Task: estimate the HSE06 ΔSCF result for a Si atom (bonded to 4 O at 1.57 to 1.66 Å; bonded to the added O; 3.2 Å into the amorphous SiO2 from the interface) at a Si dangling bond (backed by three O) with added O (charge -1; 3.0 Å into the amorphous SiO2 from the interface) in a stack of SiO2 on Si(001) (remark: atoms' shifts narrowly missed their lab check; one small model of the interface; a bond of the stack has broken; the frozen core made Si's shifts 12% too large in test molecules; includes this model's interface dipole).
Answer: Si 2p CLS vs. the average BE inside defect-free Si 2.50 eV

Q: What does r2SCAN ΔSCF on HSE06 geometries give for a Si atom (bonded to 4 O at 1.62 to 1.64 Å; 2.1 Å into the amorphous SiO2 from the Si/SiO2 interface at the channel's upper face) in a stack of HfO$_{2}$/SiO$_{2}$ bilayer on (110) silicon (remark: atoms' shifts narrowly missed their lab check; one small model of the interface; the frozen core made Si's shifts 12% too large in test molecules; includes this model's interface dipole)?
A: The Si 2p core-electron binding energy shift (ΔCEBE), with the average inside the silicon set to zero is 3.56 eV.